DFT results

When orthorhombic nickel germanide is calculated with PBEsol (remark: doubtful: it includes the strain energy of another functional's geometry), the heat of formation is -0.37 eV per atom.
When an ordered Cd₀.₅Zn₀.₅S(112̄0) slab [P3m1] (5.9-Å-thick slab) is calculated with PBEsol, the E_vac − E_CBM is 3.83 eV.
We ran PBEsol on an ordered Hg₀.₈Cd₀.₂Se₀.₂Te₀.₈(112̄0) slab [R3m] (9.1-Å-thick slab) and found that its E_surf is 0.17 J m-2.
We ran PBE on Na₂LiAg₂F₅ [Imm2] and found that its average volume per atom is 13.5 Å³/atom.